## Cu substituting for Al at the Σ5 (210)[001] symmetric tilt grain boundary in CsCl-type NiAl, substituting for Al 1.9 Å from the boundary plane, one solute atom per 0.73 nm²
r2SCAN results
remark: not checked against measurements
energy of the segregated solute minus that of the solute on a substitutional site in bulk NiAl: -0.05 eV